Calculated properties

We ran HSE06-D3//r2SCAN+rVV10 on ZnEt2 adsorbed on fluorinated α-Al2O3(0001), with 15.3 bridging F per nm² (molecularly adsorbed at 0.73 per nm²) (remark: not checked against measurements) and found that its binding energy to the surface (negative if bound) is -0.51 eV.
We ran PBEsol ΔSCF on r2SCAN+rVV10 geometries on an S atom (bonded to 2 O, and to 2 Ru of the surface) of intact adsorbed SO2 on pristine RuAl(110) (adsorbed at an areal density of 1.00/nm²) (remark: its lab check passed, but had no case like this) and found that its E_B(S 2p3/2) (E_F = 0, calibrated to one experimental line) is 164.90 eV.
We ran r²SCAN on the P21/c monoclinic phase of ZrO2 with Yb dopants at 12.5% of cation sites and charge-neutralizing O vacancies at 3.12% of sites (zero stress, one Zr28Yb4O62 special quasirandom structure (SQS)) (remark: not checked against measurements) and found that its energy difference from the polar Pca2_1 phase, E − E(Pca2_1) is -33.2 meV per formula unit.
When a parallel bilayer of PtSe2 in AbC CaB stacking (atomic planes listed from the bottom, A/B/C for anions and a/b/c for cations) is calculated with rev-vdW-DF2 (remark: not checked against measurements; sensitive to the choice of valence shells), the ΔE_stack vs. AbC AbC is 137.96 meV per unit cell and the perpendicular distance between facing atomic planes of neighbouring layers is 3.680 Å.